| Formula | Symmetry | System | Functional | Result |
|---|---|---|---|---|
| Ge2Sn | C2/m, No. 12 | - | DFT-LDA | DOS within ~0.4 eV of E_F 0.076 states/eV per atom |
| Ru2Ti | Fd-3m, No. 227 | lattice fixed to that of TiCo2 | SevenNet-0 (machine-learned potential) | lowest zone-center optical phonon frequency (negative if imaginary) -117.1 1/cm |